We ran optB88-vdW on SbGaSe2Te (R3m) (remark: doubtful: it includes the strain energy of another functional's geometry) and found that its formation energy is -0.25 eV per atom.